DFT results

formula  case  theory  remark  bulk-to-segregation-site energy difference for the solute, substitutional in bulk MoSi2 as reference (negative = exothermic segregation) [eV]
Ni substitution for Mo at the (112)[1-10] symmetric tilt GB in C11b-type MoSi2  solute on the roomiest Mo site, 0.82 nm² of boundary per solute atom  r2SCAN meta-GGA  not checked against measurements  0.06